DFT results

Within ωB97M-V//ωB97X-D3(BJ), the gas-phase protolysis Ti(N(CH3)2)2Cl2 + N2H4 → Ti(N(CH3)2)(NH2NH)Cl2 + HN(CH3)2 (remark: this method missed its lab check on activation energies) is found to have an activation enthalpy at 298 K relative to the separated reactants on the singlet surface of 19.6 kJ mol⁻¹. the reaction AlH(CH3)2* → Al(CH3)2* + H* on Al-terminated RuAl(100) precovered with 3.1 (Cp) per nm² (1.61 nm² cell) was studied in harmonic transition-state theory on rev-vdW-DF2 (remark: this method missed its lab check on clean surfaces' barriers; any barrier to entering the layer is left out), where its log10 of the reactive sticking probability at 300 °C, assuming no blocking by the layer equals -6.2. The reaction Ga-O-H* + AlMe3 → Ga-O-AlMe2* + CH4 (next cycle's ligand exchange; following O-H* + GaMe3 → O-GaMe2* + CH4 and then O-GaMe2* + H2O → O-GaMe(OH)* + CH4 and then O-GaMe(OH)* + H2O → O-Ga(OH)2* + CH4; the grafted Ga is bonded to one O and one OH of the surface) on hydroxylated α-cristobalite SiO2(101) (single silanols, 4.9 OH/nm²) (1.63 nm² cell) was studied in r2SCAN+rVV10 (remark: this method missed its lab check on barriers; the starting surface has a lower form), where its energy barrier relative to the adsorbed reactants equals 0.79 eV, its energy of the activated complex with the isolated reactants taken as zero equals -0.71 eV and its back-reaction barrier from the surface-bound products equals 1.50 eV. Within HSE06 ΔSCF on r2SCAN geometries, a random atom in amorphous In-Ga oxide (In:Ga = 1:2) (defect-free) (remark: not checked against measurements; a learned potential made the glass) is found to have an In 3d ⟨ΔEb⟩ over 16 sites (zero at the mean In binding energy of the film without defects) of 0.04 eV, a minimum ΔEB(In 3d) over 16 sites, referenced to the mean for In in the defect-free film of -0.39 eV, an In 3d binding energy minus its mean over In atoms in the defect-free film, highest of 16 sites of 0.48 eV, a 1σ of the In 3d CLS (N = 16 sites) of 0.27 eV, an average In 3d binding energy shift of the 6 In atoms coordinated by 5 O, with respect to the In average in the defect-free film of 0.15 eV and an average In 3d binding energy shift of the 9 In atoms coordinated by 6 O, with respect to the In average in the defect-free film of -0.01 eV. The C-Mg pair (C_i–Mg_C) in cubic carbon (C) (Fd-3m) (charge -1, C1 but nearly Cs symmetry, local vibrational mode: the highest of 2 found about its light atoms, mostly of atoms other than the defect's C) was studied in PBEsol at r2SCAN's lattice, where its harmonic frequency ω equals 1853 cm⁻¹. Ar at the coincidence-site interface formed by joining Cu(111) to Ru(0001) (one solute atom per 0.72 nm², matched at 13:12 surface cells, rotated by 16.1°, Ru strained by -2.7% and -2.7%) was studied in PBEsol (remark: not checked against measurements; an idealized interface, with no sites tried inside the Ru), where its min E_seg vs. substitutional solute in bulk Cu (E_seg < 0: segregation favored) equals -0.51 eV. a freestanding (110)-oriented rutile GeO2 (P42/mnm) film 6 cation layers thick (2×1 cell, bare) was studied in LDA on r2SCAN+rVV10 geometries (remark: not checked against measurements), where its surface energy per unit area (mean of both faces) equals 1.30 J/m², its relative energy with respect to the bulk rutile phase (P42/mnm) equals 241.7 meV per cation and its absolute value of the vacuum-level discontinuity across the film equals 0.00 eV. The Si-C pair (SiC–CSi) in 4H-silicon carbide (4H polytype, charge +1, spin 1/2, on the hexagonal site of C and the quasi-cubic site of Si, about Cs symmetry, nucleus: Si with 1 C at 1.84 Å and 3 Si at 2.21 to 2.27 Å, part of the defect and with the most spin) was studied in HSE06, where its N↑ − N↓ in the atom's Voronoi cell equals 0.271 electrons, its site-projected net spin of s character (PAW sphere) equals 0.004 electrons, its atomic p spin population ρp (PAW sphere) equals 0.135 electrons and its integrated d spin density inside the atomic PAW sphere equals 0.011 electrons. A Si atom (in Cl4Si2; bonded to 3 Cl and Si) of the adsorbed product of the step O-H* + O-Si(SiCl3)Cl2* → (O)2Si(SiCl3)Cl* + HCl (earlier: Si2Cl6 binds at O-H and loses Cl as HCl; SiCl3 = trichlorosilyl) on hydroxylated α-Al2O3 (0001) facet with bridge-bonded OH at a surface concentration of 15.3/nm² (coverage 0.73 per nm²) was studied in PBEsol ΔSCF on r2SCAN+rVV10 geometries (remark: its lab check passed, but had no case like this; the product may have lower forms), where its Si 2p3/2 core-level binding energy (CLBE, from the surface's pre-adsorption vacuum level, aligned to one measured peak) equals 106.90 eV. Within rev-vdW-DF2, SiH3Cl* → SiH3* + Cl* on Si-terminated PtSi(011) (b < a < c) with 17.7 Pt nm⁻² preadsorbed (1.58 nm² cell) (remark: this method missed its lab check on clean surfaces' barriers; a bond is so stretched that an adsorbate may be little more than its pieces; the path may rise further; only an estimate, as no saddle converged; further bonds break past the saddle; the top lies below the separated reactants or products) is found to have an Ea of the reverse step, with the products adsorbed apart as the reference of 1.17 eV. Within HSE06, a Ni substitutional on La (NiLa) in hexagonal lanthanum oxide (charge -2, spin 1/2, about C1 symmetry, nucleus: La with 7 O at 2.33 to 2.98 Å, 3.51 Å from the atom with the most spin, mean of 2 alike) (remark: hardly checked against measurements for such a metal; the isotropic part lacks core polarization) is found to have an isotropic part of the ¹³⁹La hyperfine tensor of -6.48 MHz and an anisotropic HF constant b of ¹³⁹La (defined by A∥ = a + 2b) of 0.52 MHz. The vacancy-Se pair (VAs–SeAs) in zinc-blende gallium arsenide (F-43m) (net spin 1 μB at charge +1 and 0 μB at charge 0) was studied in HISS (remark: one charge is never the lowest (negative U); from an extrapolated curve; such values missed their lab check), where its E_rel (q = +1, from the q = 0 geometry) equals 0.65 eV. An H atom (neighbours Ga at 1.56 Å (which has 3 O), Zn at 2.11 Å (4 O); nearest O at 2.54 and 2.69 Å) at an O vacancy holding one H (charge +1; as H on metal; the missing O was bonded to 2 Ga and 1 Zn; nearest metals Ga at 1.6 Å, Zn at 2.3 Å, Ga at 2.8 Å, Ga at 2.8 Å and Ga at 3.2 Å) in amorphous Ga-Zn oxide (Ga:Zn = 5:1) was studied in r²SCAN (remark: such values missed their lab check, which had only other elements; a learned potential made the glass), where its C_Q (e²qQ/h) of ²H equals 0.078 MHz and its quadrupolar asymmetry parameter ηQ equals 0.11. Within r²SCAN, orthorhombic MgZnO2 (Pmc2₁) doped with Ge at 3.12% of the Mg sites, i.e. 6.6×10²⁰ Ge per cm³ (ordered alloy, periodic array of neutral dopants, at the undoped r2SCAN lattice, no spin-orbit coupling) (remark: not checked against measurements) is found to have a change in energy with doping of the lowest level arising from valence band edge splitting of -0.195 eV, a weight of the lowest split VBM level in the spectral function of 12 %, a change in energy with doping of the next-to-lowest level arising from valence band edge splitting of 0.000 eV, a spectral weight w of the second-lowest-lying state split from the VB edge of 69 %, an energy shift with doping of the third-lowest level split from the valence band edge of 0.263 eV and a spectral weight of the third-lowest component of the split valence band edge of 10 %. Within detailed balance with unit sticking on rev-vdW-DF2, CF3CHO adsorbed on Rh(100) (remark: this method missed its lab check on binding energies) is found to have a desorption rate constant at 200 °C, log10(k/s⁻¹) of 2.3, a desorption rate constant at 300 °C, log10(k/s⁻¹) of 5.1 and a desorption rate constant at 400 °C, log10(k/s⁻¹) of 7.0. Ti on In's site next to interstitial O in bixbyite In2O3 (Ia-3) (charge +2, spin 1/2, on the In site with 6 O at a mean 2.19 Å, about C1 symmetry, nucleus: O with 1 O at 1.31 Å, 1 Ti at 2.13 Å and 1 In at 2.27 Å, part of the defect and with the most spin) was studied in HSE06 (remark: the sign means little, as η is near 1), where its electric quadrupole interaction constant eQV_zz/h of O-17 equals -13.0 MHz and its electric field gradient asymmetry parameter equals 0.94. a single Os atom adsorbed on Hf(0001) was studied in r2SCAN+rVV10 (remark: this method missed its lab check on barriers; the program warned about an electronic state; the slab's magnetism may be an artefact), where its minimum activation energy for surface diffusion by hopping equals 0.242 eV. An In atom (neighbours O at 2.16, 2.19, 2.24, 2.24 and 2.29 Å; H at 1.89 Å; nearest metal In at 3.29 Å; 1.89 Å from the defect) at an O vacancy holding one H (charge +1; as H on metal; the missing O was bonded to 4 In; nearest metals In at 2.0 Å, In at 2.2 Å, In at 2.3 Å, In at 2.6 Å and In at 3.6 Å) in amorphous In-Ga-O with In:Ga = 2:1 was studied in r2SCAN ΔSCF (remark: not checked against measurements; a learned potential made the glass; without the cell's charged background, about 0.2 eV higher per unit of positive charge), where its In 3d XPS binding energy shift vs. the mean over In atoms in the defect-free film equals 0.09 eV. The band of the O-H stretch of hydrogen-bonded OH bonded to two Zn (one mode per cell) at the reacting site after the step O-H* + O-WF5* → (O)2WF4* + HF (earlier: WF6 binds at O-H and loses F as HF) on amorphous InGaZnO4 with 6.9 OH per nm² (1.2 nm² cell) was studied in PBEsol (remark: not checked against measurements; one small patch, and a learned potential made the glass; the product may have lower forms; rough, from few k-points), where its in-plane infrared intensity Ix + Iy per cell equals 700 km/mol. Within TASK, the V_N + 2H defect close to the interface of Si3N4 on the polar faces of Al0.25Ga0.75N (1.2 Å into the amorphous Si3N4 from interface 1, the metal face, (0001), of Al0.25Ga0.75N against Si3N4) (remark: one site in one model; the glass itself may hold the carrier; the defect moves or rebonds away from this site; the same calculation in HSE06 missed its lab check) is found to have a thermodynamic charge-state transition energy (+3/+1) from the valence band top of Al0.25Ga0.75N of 0.95 eV. RP-phase Sr4Ti3O10 with 2 Ba_Sr per 2 f.u. (lowest arrangement found, stress-free, space group Cm, the ideal Ruddlesden-Popper cell's axes a ≤ b) was studied in PBEsol on r2SCAN+rVV10 geometries (remark: this method missed its lab check), where its high-frequency dielectric constant along a equals 5.84, its ε∞ (E ∥ b) equals 5.84 and its c-axis electronic dielectric constant equals 5.57. Within optB88-vdW//rev-vdW-DF2, a MoBr4 adsorbate on Si-terminated Mo3Si(110) bearing 7.4 Br atoms nm⁻² (1.35 nm² cell) (remark: the same calculation in rev-vdW-DF2 missed its lab check on clean surfaces) is found to have an adsorption energy (negative values indicate binding) of -0.61 eV. Within r²SCAN, La on Hf's site next to Ta on Hf's site in HfZrO4 (Pc) (polar orthorhombic phase, Hf and Zr in alternate (001) planes, charge -2, atom: Ta with 7 O at 1.99 to 2.46 Å, part of the defect) (remark: the ground state's spin is unsure) is found to have a Ta Bader charge q (ground state) of 2.33 e. An In atom (bonded to 5 O at 2.09 to 2.21 Å) in a-InGaZnO (In:Ga:Zn = 1:3:6) (defect-free, quenched sample 8) was studied in r2SCAN with semicore states (remark: such values missed their lab check, which had only other elements; a learned potential made the glass; the sign means little, as η is near 1), where its ¹¹⁵In quadrupolar coupling constant C_Q equals -211 MHz.